Hf$_2$Zr$_2$Al$_3$ (Cmmm, No. 65), V$_{Zr}^{×}$, supercell size: 28 atoms; N12; N(E) within ~0.4 eV of E$_F$: 0.728 states/eV per atom
V$_8$Cr$_3$W (C2/m, No. 12); HSE06 hybrid DFT; computed band gap E$_g$: 0.00 eV
ScHf$_3$Al$_8$ (P3m1, No. 156), Pb$_{Al}$ (site 3 of 4), site fraction 1/24; r2SCAN+rVV10+SOC (remark: doubtful: it includes the strain energy of another functional's geometry); ΔE$_{sub}$: 1.92 eV
YZrB4 (P6/mmm), neutral Zr-on-Y antisite, 24-atom cell, from the pure elements; r2SCAN+SOC; E$_{form}$: -1.07 eV
TiNb3CN3 (R3m), (11-20) surface, 6.2 Å film; r2SCAN meta-GGA; surface energy: 2.66 J/m^2
Cs$_2$Pt$_3$Te$_4$ (Fmmm, No. 69); DFT (PBEsol); formation energy from the elements: -0.60 eV atom⁻¹
MgGa (P$\bar{6}$m2, No. 187), (11$\bar{2}$0) surface plane, 9.5 Å thick layer; HSE06 hybrid DFT (remark: doubtful); N(E) within ~0.2 eV of E$_F$: 0.328 states/eV per atom
Cs$_4$RuO$_4$, slab model of the (010) surface, around 13 Å in thickness, indices relative to the ordered structure's axes, outermost O exchanged for S; r2SCAN meta-GGA; workfunction: 1.58 eV
MgGa$_2$SnN$_4$ (I$\bar{4}$2m, No. 121), In$_{Sn}$, site fraction 1/4; TM (remark: doubtful); total magnetic moment per cell: 0.377 μ_B; maximum local spin moment: 0.071 μ_B
MgSe (P4$_2$/mnm, No. 136), P$_{Se}$, site fraction 1/16; HISS (remark: doubtful); computed largest gap near E$_F$: 2.034 eV; vs experiment: undoped MgSe (zinc blende, F-43m): band gap = 4.05 eV (300 K)
Mg$_2$Zn$_5$STe$_6$ (R3m, No. 160), V$_{Te}^{×}$ (site 2 of 6), 42-atom cell, chemical potentials of the pure elements; PET-OMAD-S (machine-learned potential); E$_{form}$: 2.58 eV
RbNdS$_2$ (R$\bar{3}$m, No. 166), (11$\bar{2}$0) surface plane, 4.1 Å thick layer; r2SCAN meta-GGA; E$_{vac}$ − E$_{CBM}$: 3.50 eV
KGaSe$_2$ (C2/c, No. 15), (001) surface plane, 16.1 Å thick layer; SCAN+rVV10; ionization potential: 5.58 eV
SrMgAgAl$_2$ (Imm2, No. 44), Mg$_{Sr}^{×}$, supercell size: 25 atoms; rev-vdW-DF2; N(E) within ~0.4 eV of E$_F$: 0.452 states/eV per atom
AcOBr (P4/nmm, No. 129), (100) surface plane, 4.3 Å thick layer; DFT (PBEsol); E$_{vac}$ − E$_{CBM}$: 2.42 eV
La$_2$Au$_3$Ga$_5$ (P$\bar{4}$m2, No. 115), V$_{Ga}^{×}$ (site 2 of 4), supercell size: 30 atoms; r2SCAN meta-GGA; mean radial shift ⟨Δr⟩ of the defect's first neighbours (negative if inward): -0.097 Å; largest displacement of a host atom: 0.238 Å
BeHg$_3$Te$_4$ (Amm2, No. 38), Ag$_{Hg}$ (site 2 of 2), site fraction 1/12; rVV10 (remark: doubtful: it includes the strain energy of another functional's geometry); ΔE$_{sub}$: 0.21 eV
Y4ScAs5 (I4/m); r2SCAN meta-GGA; volume per atom: 23.9 Å³/atom
BaTaSe3 (P63/mmc); r2SCAN meta-GGA; N(E) within ~0.2 eV of E$_F$: 0.330 states/eV per atom
MgPt5As (P4/mmm); DFT-LDA; N(E) within ~0.4 eV of E$_F$: 0.446 states/eV per atom
ScVCr$_2$O$_6$ (R3, No. 146); r2SCAN0; computed largest gap near E$_F$: 4.326 eV; computed highest occupied to lowest unoccupied eigenvalue gap: 4.326 eV; maximum local spin moment: 2.618 μ_B
Mg$_{14}$CuAl (P$\bar{6}$m2, No. 187), Al$_{i}^{×}$, 48-atom cell, chemical potentials of the pure elements; HSE06 hybrid DFT (remark: doubtful: it includes the strain energy of another functional's geometry); E$_{form}$: 0.61 eV
Ca$_3$Ag$_2$AuPSb$_2$ (Amm2, No. 38); BEEF-vdW (remark: doubtful: the cell and its end members may not have kept one structure); energy of mixing ΔE$_{mix}$ (reference states: Ca$_3$Ag$_3$PSb$_2$ and Ca$_3$Au$_3$PSb$_2$, both in space group P$\bar{6}$2m): -1.267 meV atom⁻¹
La$_2$FeRhSi$_4$ (Pm, No. 6); DFT (PBEsol); volume per atom: 18.0 Å³/atom